{"compound": "TaAsO5", "system": "thin (100)-oriented layer, around 10 Å in thickness, indices relative to the ordered structure's axes", "method": "LDA", "electron affinity (EA) [eV]": 5.75}
{"compound": "ordered Mg0.5Cd0.25Zn0.25Se", "space_group": "P3m1", "system": "point defect Sb_Cd, 1 of 4 replaced", "method": "PBEsol+D3", "remark": "doubtful: the moment doesn't fit the electron count, so bands are partly filled on this k-mesh", "calculated widest gap in the density of states around E_F [eV]": 0.530, "calculated HOMO-LUMO gap [eV]": 0.000}